We ran DFT (r2SCAN) on the (11-20) trigonal SrTa2O6 surface (P-31m) (slab thickness = 10.6 Å) and found that its specific surface energy is 1.01 J m⁻².

We ran rMS-RPBEl on an Au-for-Cu substitution in cubic IrCoCuSi (F-43m) (site fraction 1/8) (remark: doubtful: it includes the strain energy of another functional's geometry) and found that its substitution energy is 1.88 eV.

We ran hybrid DFT (HSE06) on MgHgO2 (C2/c) and found that its theoretical bandgap is 3.44 eV.

When Hf4TiZn5 (P4/mmm) is calculated with HISS+SOC, the theoretical bandgap is 0.00 eV.

When the (110) tetragonal WCr4 surface (I4/m) (slab thickness = 9.2 Å) is calculated with DFT-PBEsol, the workfunction is 3.94 eV.

We ran DFT-PBEsol on the (10-11) ilmenite-type ZnTiO3 surface (R-3) (slab thickness = 12.5 Å) and found that its specific surface energy is 1.15 J m⁻².

We ran DFT-PBEsol on the (001) surface of NiSbO2 (C2221) (9.8 Å film) and found that its net magnetic moment μ is 0.25 μ_B/atom.

When a neutral S-on-Se antisite (site 2 of 3) in trigonal TaPt2S3Se3 (P3m1) (supercell of 36 atoms) is calculated with rVV10, the electronic density of states near the Fermi level (within about 0.4 eV) is 0.288 states/eV per atom.